Computed values

formula  case  theory  remark  result
adsorbate-free MgO(100)  ordered monolayer of the alcohol C10H5F17O (R-OH → RO* + H*, R = 1H,1H,2H,2H-perfluorodecyl, H* on a surface anion), 2.84 molecules per nm², 1 per cell  r2SCAN+rVV10 on rev-vdW-DF2 geometries  this kind of calculation missed its lab check; such changes were mostly too negative; protons moved, so the layer isn't quite the equation's product  Φ$_{coated}$ − Φ$_{uncoated}$ (step in E$_{vac}$ at zero band bending) 0.12 eV
adsorbate-free NiAl(110)  ordered monolayer of the sulfonic acid C12H26O3S (R-SO3H → RSO3* + ½ H2, R = dodecyl), 4.33 molecules per nm², 1 per cell  r2SCAN+rVV10 on rev-vdW-DF2 geometries  this kind of calculation missed its lab check; such changes were mostly too negative  WF shift vs. uncoated substrate -1.50 eV
clean rutile SnO$_{2}$ (110) surface  ordered monolayer of the carboxylic acid C12H24O3 (R-COOH → RCOO* + H*, R = 11-hydroxyundecyl, H* on a surface anion), 4.66 molecules per nm², 2 per cell  BEEF-vdW on rev-vdW-DF2 geometries  this kind of calculation missed its lab check; sensitive to the slab's thickness; such changes were mostly too negative; not every molecule is bonded to the surface; protons moved, so the layer isn't quite the equation's product  Φ$_{coated}$ − Φ$_{uncoated}$ (step in E$_{vac}$ at zero band bending) -1.83 eV
adsorbate-free AlN(10-10)  ordered monolayer of the amine C10H6F17N (R-NH2 → RNH2*, R = 1H,1H,2H,2H-perfluorodecyl), 3.24 molecules per nm², 1 per cell  optB88-vdW on rev-vdW-DF2 geometries  this kind of calculation missed its lab check; such changes were mostly too negative; protons moved, so the layer isn't quite the equation's product  Φ$_{coated}$ − Φ$_{uncoated}$ (step in E$_{vac}$ at zero band bending) 0.22 eV
bare Rh(111)  ordered monolayer of the amine C4H11N (R-NH2 → RNH2*, R = butyl), 5.36 molecules per nm², 1 per cell  r2SCAN+rVV10 on rev-vdW-DF2 geometries  this kind of calculation missed its lab check; such changes were mostly too negative  WF shift vs. uncoated substrate -3.40 eV
pristine Au(111)  ordered monolayer of the amine C6H7N (R-NH2 → RNH2*, R = phenyl), 4.58 molecules per nm², 2 per cell  r2SCAN+rVV10 on rev-vdW-DF2 geometries  this kind of calculation missed its lab check; such changes were mostly too negative; without the herringbone reconstruction; no molecule is bonded to the surface  WF shift vs. uncoated substrate -0.63 eV
bare Pt(111)  ordered monolayer of the alcohol C8H18O (R-OH → RO* + ½ H2, R = octyl), 4.28 molecules per nm², 2 per cell  optB88-vdW on rev-vdW-DF2 geometries  this kind of calculation missed its lab check; such changes were mostly too negative; noisy by about 0.05 eV  WF shift vs. uncoated substrate -1.34 eV
pristine Ru(0001)  ordered monolayer of the phosphonic acid C10H6F17O3P (R-PO(OH)2 → RPO3H* + ½ H2, R = 1H,1H,2H,2H-perfluorodecyl), 2.65 molecules per nm², 1 per cell  BEEF-vdW on rev-vdW-DF2 geometries  this kind of calculation missed its lab check; such changes were mostly too negative  WF shift vs. uncoated substrate -1.21 eV
pristine Al(111)  ordered monolayer of the carboxylic acid C3H6O2 (R-COOH → RCOO* + ½ H2, R = ethyl), 4.15 molecules per nm², 2 per cell  rev-vdW-DF2  this kind of calculation missed its lab check; such changes were mostly too negative; a thicker slab binds a little more weakly  WF shift vs. uncoated substrate -1.62 eV
(001) face of bare monoclinic WO$_{3}$  ordered monolayer of the thiol C6HF5S (R-SH → RS* + H*, R = pentafluorophenyl, H* on a surface anion), 3.69 molecules per nm², 2 per cell  BEEF-vdW on rev-vdW-DF2 geometries  this kind of calculation missed its lab check; such changes were mostly too negative; protons moved, so the layer isn't quite the equation's product  Φ$_{coated}$ − Φ$_{uncoated}$ (step in E$_{vac}$ at zero band bending) -0.15 eV
hydroxylated monoclinic HfO2(-111), with 2.3 terminal OH and 2.3 bridging OH per nm²  ordered monolayer of the silanetriol C12H28O3Si (O-H* + R-Si(OH)3 → O-Si(OH)2R* + H2O, R = dodecyl), 2.29 molecules per nm², 1 per cell  BEEF-vdW on rev-vdW-DF2 geometries  this kind of calculation missed its lab check; such changes were mostly too negative; the silanes aren't cross-linked; protons moved, so the layer isn't quite the equation's product; includes a rearrangement of the surface  Φ$_{coated}$ − Φ$_{uncoated}$ (step in E$_{vac}$ at zero band bending) -1.30 eV
adsorbate-free TiN(100)  ordered monolayer of the carboxylic acid C13H23F3O2 (R-COOH → RCOO* + ½ H2, R = 12,12,12-trifluorododecyl), 4.48 molecules per nm², 2 per cell  rev-vdW-DF2  this kind of calculation missed its lab check; such changes were mostly too negative  WF shift vs. uncoated substrate 1.57 eV
pristine Cu(110)  ordered monolayer of the phosphonic acid C8H19O3P (R-PO(OH)2 → RPO3H* + ½ H2, R = octyl), 4.46 molecules per nm², 2 per cell  r2SCAN+rVV10 on rev-vdW-DF2 geometries  this kind of calculation missed its lab check; such changes were mostly too negative; a thicker slab binds a little more weakly  WF shift vs. uncoated substrate -0.43 eV
bare tetragonal SrTiO3(001), TiO2-ended  ordered monolayer of the alcohol C10H5F17O (R-OH → RO* + H*, R = 1H,1H,2H,2H-perfluorodecyl, H* on a surface anion), 1.65 molecules per nm², 1 per cell  r2SCAN+rVV10 on rev-vdW-DF2 geometries  this kind of calculation missed its lab check; such changes were mostly too negative  Φ$_{coated}$ − Φ$_{uncoated}$ (step in E$_{vac}$ at zero band bending) 0.05 eV
wurtzite ZnO, clean (10-10) surface  ordered monolayer of the carboxylic acid C19H38O2 (R-COOH → RCOO* + H*, R = octadecyl, H* on a surface anion), 4.47 molecules per nm², 3 per cell  optB88-vdW on rev-vdW-DF2 geometries  this kind of calculation missed its lab check; such changes were mostly too negative  Φ$_{coated}$ − Φ$_{uncoated}$ (step in E$_{vac}$ at zero band bending) -0.59 eV
bare β-Mo2N(001)  ordered monolayer of the amine C8H19N (R-NH2 → RNH2*, R = octyl), 3.69 molecules per nm², 2 per cell  rev-vdW-DF2  this kind of calculation missed its lab check; r2SCAN+rVV10's magnetism here may be an artefact; such changes were mostly too negative  WF shift vs. uncoated substrate -2.13 eV
uncoated beta-Ga$_{2}$O$_{3}$(010)  ordered monolayer of the amine C4H11N (R-NH2 → RNH2*, R = butyl), 2.91 molecules per nm², 2 per cell  BEEF-vdW on rev-vdW-DF2 geometries  this kind of calculation missed its lab check; such changes were mostly too negative; includes a rearrangement of the surface  Φ$_{coated}$ − Φ$_{uncoated}$ (step in E$_{vac}$ at zero band bending) -1.72 eV
diamond(111) fully terminated by H, one H per top-layer C atom  ordered monolayer of the alkene C10H20 (C-H* + R-CH=CH2 → C-CH2CH2R*, R = octyl), 4.56 molecules per nm², 1 per cell  BEEF-vdW on rev-vdW-DF2 geometries  this kind of calculation missed its lab check; such changes were mostly too negative  Φ$_{coated}$ − Φ$_{uncoated}$ (step in E$_{vac}$ at zero band bending) -0.42 eV
pristine Nb(110)  ordered monolayer of the thiol C10H5F17S (R-SH → RS* + ½ H2, R = 1H,1H,2H,2H-perfluorodecyl), 3.26 molecules per nm², 1 per cell  rev-vdW-DF2  this kind of calculation missed its lab check; such changes were mostly too negative  WF shift vs. uncoated substrate 0.11 eV
pristine Re(0001)  ordered monolayer of the phosphonic acid C12H27O3P (R-PO(OH)2 → RPO3H* + ½ H2, R = dodecyl), 4.36 molecules per nm², 2 per cell  rev-vdW-DF2  this kind of calculation missed its lab check; such changes were mostly too negative  WF shift vs. uncoated substrate -2.62 eV
bare TiC(100)  ordered monolayer of the carboxylic acid C13H26O2 (R-COOH → RCOO* + ½ H2, R = dodecyl), 4.29 molecules per nm², 2 per cell  BEEF-vdW on rev-vdW-DF2 geometries  this kind of calculation missed its lab check; such changes were mostly too negative  WF shift vs. uncoated substrate -0.34 eV
pristine Ni(111)  ordered monolayer of the carboxylic acid C12H24O3 (R-COOH → RCOO* + ½ H2, R = 11-hydroxyundecyl), 4.81 molecules per nm², 1 per cell  rev-vdW-DF2  this kind of calculation missed its lab check; such changes were mostly too negative  WF shift vs. uncoated substrate -2.23 eV
pristine Pd(111)  ordered monolayer of the amine C8H19N (R-NH2 → RNH2*, R = octyl), 5.09 molecules per nm², 1 per cell  r2SCAN+rVV10 on rev-vdW-DF2 geometries  this kind of calculation missed its lab check; r2SCAN+rVV10's magnetism here may be an artefact; such changes were mostly too negative  WF shift vs. uncoated substrate -3.25 eV
pristine Co(0001)  ordered monolayer of the carboxylic acid C13H10O2 (R-COOH → RCOO* + ½ H2, R = biphenyl-4-yl), 3.17 molecules per nm², 1 per cell  optB88-vdW on rev-vdW-DF2 geometries  this kind of calculation missed its lab check; such changes were mostly too negative; noisy by about 0.05 eV  WF shift vs. uncoated substrate -1.27 eV
adsorbate-free GaN(10-10)  ordered monolayer of the alcohol C10H5F17O (R-OH → RO* + H*, R = 1H,1H,2H,2H-perfluorodecyl, H* on a surface anion), 3.04 molecules per nm², 1 per cell  optB88-vdW on rev-vdW-DF2 geometries  this kind of calculation missed its lab check; such changes were mostly too negative  Φ$_{coated}$ − Φ$_{uncoated}$ (step in E$_{vac}$ at zero band bending) 0.85 eV
pristine Ag(111)  ordered monolayer of the phosphonic acid C11H25O4P (R-PO(OH)2 → RPO3H* + ½ H2, R = 11-hydroxyundecyl), 4.63 molecules per nm², 1 per cell  r2SCAN+rVV10 on rev-vdW-DF2 geometries  this kind of calculation missed its lab check; such changes were mostly too negative  WF shift vs. uncoated substrate -0.24 eV
bare (1-102) surface of α-Al$_{2}$O$_{3}$  ordered monolayer of the alcohol C18H38O (R-OH → RO* + H*, R = octadecyl, H* on a surface anion), 4.11 molecules per nm², 1 per cell  rev-vdW-DF2  this kind of calculation missed its lab check; such changes were mostly too negative  Φ$_{coated}$ − Φ$_{uncoated}$ (step in E$_{vac}$ at zero band bending) -0.51 eV
bare CoSi2(111), ending in a Si-Co-Si trilayer  ordered monolayer of the carboxylic acid C9H18O2 (R-COOH → RCOO* + ½ H2, R = octyl), 5.47 molecules per nm², 2 per cell  r2SCAN+rVV10 on rev-vdW-DF2 geometries  this kind of calculation missed its lab check; such changes were mostly too negative; includes a rearrangement of the surface  WF shift vs. uncoated substrate -3.40 eV
pristine Ir(111)  ordered monolayer of the phosphonic acid C6H2F5O3P (R-PO(OH)2 → RPO3H* + ½ H2, R = pentafluorophenyl), 3.93 molecules per nm², 2 per cell  BEEF-vdW on rev-vdW-DF2 geometries  this kind of calculation missed its lab check; such changes were mostly too negative  WF shift vs. uncoated substrate -0.61 eV
pristine Mo(110)  ordered monolayer of the phosphonic acid C7H9O3P (R-PO(OH)2 → RPO3H* + ½ H2, R = benzyl), 4.77 molecules per nm², 2 per cell  rev-vdW-DF2  this kind of calculation missed its lab check; such changes were mostly too negative  WF shift vs. uncoated substrate -2.33 eV
pristine Ta(110)  ordered monolayer of the phosphonic acid C4H11O3P (R-PO(OH)2 → RPO3* + H2, R = butyl), 3.72 molecules per nm², 2 per cell  BEEF-vdW on rev-vdW-DF2 geometries  this kind of calculation missed its lab check; such changes were mostly too negative  WF shift vs. uncoated substrate -2.56 eV
pristine W(110)  ordered monolayer of the carboxylic acid C13H26O2 (R-COOH → RCOO* + ½ H2, R = dodecyl), 4.72 molecules per nm², 1 per cell  rev-vdW-DF2  this kind of calculation missed its lab check; such changes were mostly too negative; a carboxylate has bent over, and binds through its carbon too  WF shift vs. uncoated substrate -1.18 eV